Calculated properties

hybrid DFT (HSE06) gives S substituting for O (next to 4 La) in La2Mo2O7 in I41/amd (1 in 28) a spin polarisation near the Fermi level of 100 % and a net magnetic moment of the simulation cell (spin only) of 16 μ_B.
HSE12s predicts that a neutral Va_V center in hexagonal TaNb2VN4 in P-6m2, #187 (simulation box of 32 atoms) has a net magnetic moment of the simulation cell (spin only) of 1.982 μ_B and a largest local magnetic moment (spin contribution) of 0.793 μ_B.
DFT (r2SCAN) gives the (100) tetragonal NiAgCu2 surface in I4/mmm, #139 (t_film = 3.7 Å) a density of states within about 0.2 eV of the Fermi energy of 0.536 states/eV per atom.
DFT (PBEsol) predicts that a Ca_Sn center in α-PbO2-type stannic oxide (site fraction 1/8) has a net magnetic moment of the simulation cell (spin only) of 2 μ_B and a largest local magnetic moment (spin contribution) of 0.276 μ_B.